With rev-vdW-DF2, we obtain for Ru(dmpd)2 adsorbed on Ru(10-11) (dmpd: 2,4-dimethylpentadienyl) a shortest bond from adsorbate C to surface Ru of 2.21 Å, a shortest bond from adsorbate H to surface Ru of 1.99 Å, a longest Ru-C bond length within the adsorbate of 2.46 Å and a longest C-C bond length within the adsorbate of 1.52 Å.